First-principles data

We ran DFT-r2SCAN on an O atom (bonded to 2 In and 2 Ga; 2.81 Å from the defect) at an O vacancy holding two H (charge +2; as one H on metal and a hydroxyl; the missing O was bonded to 1 In and 2 Ga; nearest metals Ga at 1.6 Å, In at 2.1 Å, Ga at 2.7 Å, Ga at 3.0 Å and In at 3.2 Å) in a-InGaO (In:Ga = 1:1) (remark: not checked against measurements; a learned potential made the glass; without the cell's charged background, about 0.2 eV higher per unit of positive charge; with the core hole its sign may differ) and found that its initial-state oxygen 1s core-electron binding energy minus its mean value in the film without defects is 0.01 eV and its O 1s binding energy shift in the initial-state approximation, relative to the same atom without the defect is 0.18 eV.

We ran DFT-PBEsol on epitaxial Rh strained to the in-plane lattice of Ir(111) (remark: the same calculation in r2SCAN+rVV10 missed its lab check on wetting) and found that its formation energy per atom of monolayer 1 relative to the unstrained bulk metal (negative = wetting) is -0.09 eV, its ΔEf (ML 2) per atom vs. unstrained bulk metal is 0.01 eV, its ΔEf (ML 3) per atom vs. unstrained bulk metal is 0.01 eV, its change in surface free energy from the first ML at 0 K, with the metal chemical potential set to the bulk metal is -0.23 J m⁻², its Eb(1 ML) = (E_slab + N E_atom − EML/slab)/N is 6.77 eV and its energy per atom to bury the first monolayer beneath the top substrate layer is 0.05 eV.

We ran PBE0-D3(BJ) on r2SCAN+rVV10 geometries on the reaction Si-O + HBr → Si-Br + H-O of one molecule with one Si-O bond in phosphosilicate glass (P/Si molar ratio 0.125, simulated as Si32P4O74) (at the bond with the lowest transition state found) (remark: barely checked against measurements; the glass is a bond-switching model; probably about 0.2 eV too low, to judge by coupled cluster on molecules) and found that its activation energy relative to the molecule's lowest-energy state next to the bond is 0.90 eV.

When the reaction Si-O + H2O → Si-OH + H-O of one molecule with one Si-O bond in non-crystalline silicon oxycarbide containing 9 atom % C but no H (simulation cell Si42C10O64) (at one 1.68 Å bond picked for a low transition state and for a low product, with the attacked Si bonded to 3 O and 1 C, and the leaving O to 2 Si at an angle of 125° to the bond) is calculated with PBE0-D3(BJ) on r2SCAN+rVV10 geometries (remark: barely checked against measurements; the glass is a bond-switching model; probably about 0.2 eV too low, to judge by coupled cluster on molecules), the energy of the transition state with respect to the separated reactants (free molecule and glass) is -0.15 eV and the activation energy relative to the molecule's lowest-energy state next to the bond is 0.33 eV.

When Hf(NO3)4 adsorbed on amorphous MoO3 with 4.1 OH/nm² (model of the native oxide on Mo) (1.46 nm² cell) is calculated with r2SCAN+rVV10 (remark: not checked against measurements; one patch of a glass that a learned potential made), the molecular adsorption energy (negative if bound) is -1.26 eV.

When SiHCl3 adsorbed on unpassivated, adsorbate-free p(2x2) Si0.5Ge0.5(100) with buckled surface dimers (1.22 nm² cell) is calculated with transition-state theory on rev-vdW-DF2//r2SCAN+rVV10 (remark: not checked against measurements; one random arrangement of the alloy), the log10 of the first-order rate constant for molecular desorption in s⁻¹ at 150 °C is 12.5.

We ran r2SCAN+rVV10 on Lu-substituted Al0.83Sc0.17N in the zinc blende structure, with a Lu cation site fraction of 16.7% (stress-free, one quasi-random Al32Sc8Lu8N48 cell) (remark: the same calculation in HSE06 missed its lab check) and found that its theoretical band gap (counting any defect levels) is 3.14 eV.

We ran r2SCAN+rVV10 on B1-phase AlN with Sc occupying 29.2% of cation sites (stress-free, one quasi-random Al34Sc14N48 cell) and found that its cell volume per cation is 18.40 Å³.

We ran PBE0-D3(BJ)/SMD//B3LYP-D4 on the aqueous cleavage of the Si-Si bond of SiF-Si at a corner of a ten-atom cage cut from silicon and capped with H, as on a (111) face (a cluster model of silicon) by F⁻ (3 further explicit waters, etchant at 1 mol/L, an alternative to the lowest path found, associative path) (remark: this method missed its lab check) and found that its ΔG‡(25 °C, largest rise from reactants or any earlier minimum) is 90.8 kJ/mol.

When a H dopant on a C site (HC) in 3C-SiC (charge +3, no free-carrier scattering, 1e20 defects/cm³) is calculated with HSE06 (partly with r2SCAN force constants) + T-matrix and Boltzmann transport (remark: the same calculation in r2SCAN missed its lab check on dopants that give free carriers; from a small supercell, whose images affect the defect strongly; rough, as an atom is too loosely held to be harmonic), the LTC at room temperature with the defect modelled solely by its mass difference ΔM is 511 W/(m·K).

When the reaction [ReO3(OH)(H2O)] + HF ⇌ [ReO3F(H2O)2] in aqueous solution is calculated with r2SCAN-D4/SMD//B3LYP-D4 with 12 explicit outer waters (remark: not checked against measurements, and ωB97M-V/SMD's mean absolute error on binding constants is 1.8 log units; a species may have a lower form), the log_10 K (25 °C) is 3.0.

When OH(ads) on clean Pt(111) (coverage 0.94 per nm², intact) is calculated with rev-vdW-DF2, the min. d(O–Pt), adsorbate O to surface Pt is 2.15 angstrom.

We ran PBE0-D3(BJ)//ωB97X-D3(BJ) on the gas-phase dissociative ionization e⁻ + InMe3(thf) → InMe2(thf) + CH3⁺ + 2 e⁻ (thf: tetrahydrofuran) (remark: not checked against measurements) and found that its 0 K thermochemical limit for the reaction is 12.72 eV.

We ran ωB97M-V//ωB97X-D3(BJ) on the gas-phase dissociative electron attachment e⁻ + Mn(iPr-amd) → Mn + iPr-amd⁻ (iPr-amd: N,N'-diisopropylacetamidinato) (remark: not checked against measurements) and found that its 0 K thermochemical limit for the reaction is 0.65 eV.

We ran RPBE//rev-vdW-DF2 on the reaction Sc(Me-amd)3(g) + 2 [AlCl3]2(g) + 4 H2(g) → Al3Sc(s) + Al(Me-amd)Cl2(g) + 2 CH3CHNCH3(g) + 2 HCN(g) + 10 HCl(g) (Me-amd: N,N'-dimethylacetamidinate) (remark: this method missed its lab check, putting depositions too far uphill) and found that its reaction energy (electronic) is 14.77 eV, its ΔG at 200 °C with each gas at 1 bar is 8.52 eV, its ΔG at 300 °C with each gas at 1 bar is 7.33 eV and its ΔG at 400 °C with each gas at 1 bar is 6.15 eV.

When the gas-phase reaction SiH3(NHtBu) → SiH3(NH2) + Me2C=CH2 is calculated with PBE0-D3(BJ), the absolute value of the TS imaginary frequency is 1994 cm-1, the r‡(C···H), breaking is 1.345 angstrom, the r‡(N···C), breaking is 2.102 angstrom and the N-H distance of the forming bond at the TS is 1.384 angstrom.

When the reaction P (second layer) + Si (top layer) → P (top layer) + Si (second layer) (direct exchange between the top two layers; the two bonded atoms swap places directly, with no adatom or vacancy to help) on adsorbate-free Si(001)-(2×1) strained biaxially by −1.5% in the surface plane (2.29 nm² cell) is calculated with transition-state theory on r2SCAN+rVV10 (remark: not checked against measurements; a higher saddle may lie on the way; its electronic state is in doubt), the log10 of the rate constant in s⁻¹ at 400 °C is 3.5, the log10 of the rate constant in s⁻¹ at 600 °C is 5.7, the log10 of the rate constant in s⁻¹ at 800 °C is 7.1 and the log10 of the rate constant in s⁻¹ at 1000 °C is 8.1.

We ran r2SCAN-D4//ωB97X-D3(BJ) on the reaction AlCl(NiPr2)(g) → Al(NiPr2)(g) + Cl(g) (remark: not checked against measurements) and found that its bond strength (BDE, 0 K) is 3.61 eV.

When F-substituted anatase TiO2(101), with 2.6 O/nm² of the initially bare surface replaced by 2 F per O (1.16 nm² cell) is calculated with RPBE//r2SCAN+rVV10, the vacuum level offset between the modified and unmodified surfaces (modified minus unmodified), referenced to the bulk-like region of the slab is 1.01 eV.

When PO adsorbed on Co(0001) is calculated with r2SCAN+rVV10//rev-vdW-DF2 (remark: the same calculation in rev-vdW-DF2 missed its lab check), the reaction energy to form it from the gases H2O, PH3 and H2 is -1.19 eV.

We ran r2SCAN+rVV10 on the band of the O-H stretch of hydrogen-bonded OH bonded to Si (the lower in wavenumber of 2 such; one mode per cell) at the reacting site after the step O-H* + HfCp(NMe2)3 → O-Hf(C5H5)(NMe2)2* + HNMe2 on α-cristobalite SiO2(101) surface with 4.9 single silanol groups per nm² (1.6 nm² cell) (remark: not checked against measurements; the product may have lower forms) and found that its surface-normal component of the infrared intensity per cell is 860 km/mol.

When the gas-phase dissociative ionization e⁻ + ZnMe2(PMe3) → ZnMe(PMe3) + CH3⁺ + 2 e⁻ is calculated with r2SCAN-D4//ωB97X-D3(BJ) (remark: not checked against measurements), the 0 K thermochemical limit for the reaction is 13.04 eV.

When Cu on Ga's site in wurtzite GaN (space group P63mc) (charge 0, spin 1, about Cs symmetry, nucleus: Ga with 4 N at 1.94 to 1.96 Å, 3.23 Å from the atom with the most spin) is calculated with DD-PBE0 on HSE06 geometries (remark: the isotropic part lacks core polarization), the ⁶⁹Ga isotropic hyperfine coupling is -19.2 MHz and the b(⁶⁹Ga) (axial hf term, A∥ = a + 2b) is 1.35 MHz.

We ran ωB97M-V/C-PCM//B3LYP-D4 on the aqueous cleavage of the Si-O bond of Si(OH)3-OB(OH)3⁻ (a cluster model of borosilicate glass) by HF with H3O⁺ (3 further explicit waters, etchant at 1 mol/L, its parts already together, associative path) (remark: this method missed its lab check; the change with temperature is unreliable) and found that its log10 of the Eyring rate constant per bond (s⁻¹) at 80 °C and 1 M preassociated etchant is 4.7.

When wurtzite Al0.67Sc0.33N with Y on 8.33% of the cation sites ((0001) film at -1% biaxial strain, one quasi-random Al28Sc16Y4N48 cell, uniform polarization reversal through the layered hexagonal structure) is calculated with DFT-PBEsol (remark: not checked against measurements), the polarization switching barrier is 241.5 meV per formula unit and the reaction energy of polarization switching, E_final − E_initial, without dopant rearrangement is 4.7 meV per formula unit.

When the gas-phase dissociation GeMe(CF3) → Ge(CF3) + CH3 is calculated with CCSD(T)//ωB97X-D3(BJ) (remark: not checked against measurements), the bond strength (BDE, 0 K) is 2.83 eV.

When a C atom (in C4H10Al; bonded to 2 H, C and Al; C-C 1.53 Å, C-Al 2.01 Å) of the adsorbed product of the step O-H* + AlEt3 → O-AlEt2* + C2H6 on hydroxylated monoclinic HfO2(-111) surface (2.3 terminal OH/nm², 2.3 bridging OH/nm²) (coverage 0.76 per nm²) is calculated with PBEsol ΔSCF on r2SCAN+rVV10 geometries (remark: its lab check passed, but had no case like this; the product may have lower forms), the C 1s BE (vs. E_vac of the adsorbate-free surface, one-point calibration to experiment) is 288.66 eV.

We ran transition-state theory on r2SCAN+rVV10 on the reaction SiMe3Cl → SiC3H9* + Cl* (SiMe3Cl = chlorotrimethylsilane) on clean molybdenum (110) surface (1.12 nm² cell, gas at 10 Pa) (remark: this method missed its lab check on sticking probabilities; with estimated vibrations) and found that its log10 of the net turnover frequency in s⁻¹ at 150 °C, neglecting competing reactions is 4.3, its log10 of the net turnover frequency in s⁻¹ at 250 °C, neglecting competing reactions is 3.8, its log10 of the net turnover frequency in s⁻¹ at 350 °C, neglecting competing reactions is 3.3 and its log10 of the net turnover frequency in s⁻¹ at 450 °C, neglecting competing reactions is 3.0.

When initially bare wurtzite ZnO(10-10), after replacing 0.7 O per nm² by 2 F each (1.34 nm² cell) is calculated with r2SCAN+rVV10, the vacuum level offset between the modified and unmodified surfaces (modified minus unmodified), referenced to the bulk-like region of the slab is 0.23 eV.

When the gas-phase dissociative ionization e⁻ + Ru(acac)2(CO)2 → Ru(acac)(CO)2⁺ + acac + 2 e⁻ (acac: acetylacetonato) is calculated with PBE0-D3(BJ)//ωB97X-D3(BJ) (remark: not checked against measurements), the 0 K thermochemical limit for the reaction is 10.60 eV.

When outward O diffusion at Cu(110) (1.8 O atoms/nm², from its most stable site 2.15 to 4.3 Å deep to that up to 2.15 Å deep) is calculated with r2SCAN+rVV10 on rescaled rev-vdW-DF2 geometries, the overall energy barrier without zero-point correction is 0.45 eV.

When the etch step (*C)3CH + H2O(g) → (*C)3C(OH) + H2(g) (H2O replacing H) on diamond(111), with one H on each top C atom (0.88 nm² cell) is calculated with r2SCAN+rVV10 (remark: this method missed its lab check on barriers), the energy barrier from the adsorbed state is 4.09 eV, the relative energy of the transition state, with the separated reactants as zero is 3.97 eV, the reverse activation barrier relative to the adsorbed products is 3.19 eV and the overall energy barrier, desorption included (largest energy rise from any state to any later state) is 4.09 eV.